Compound; Space group; Functional; Remark; Result
hexagonal Zr₃C₂Te; P6₃/mmc, No. 194; DFT-r2SCAN; -; "elastic shear modulus 111 GPa; modulus of elasticity in tension 271 GPa"
TlDy4In3Se8; P-6m2; DFT-HSE06; 4f levels left out; calculated energy gap including spin-orbit interaction 1.03 eV
tetragonal Ag₂ZnGeTe₄; I-4, No. 82; HSE06+D3; -; net spin moment 0.0 μB/atom
monoclinic Zn₃Al₆SiP₄Se₈; P2, No. 3; DFT-r2SCAN; -; "elastic shear modulus 35 GPa; modulus of elasticity in tension 87 GPa"